Computed values

Formula	Space group	Functional	Theoretical E_g^dir [eV]	D_calc [g/cm^3]
In₂GaS₃	No. 8	HSE06	2.34	3.95